## I5In4Tl (#166)
r2SCAN results
remark: doubtful
electron band mass: 0.29 m_e